Computed values

When molybdenum at an interstitial site (Mo(i)) in α-bismuth telluride is calculated with DD-RSH-CAM, the d_min(Mo–Te), q = +3 is 2.84 Å and the d_min(Mo–Te), q = +1 is 2.89 Å.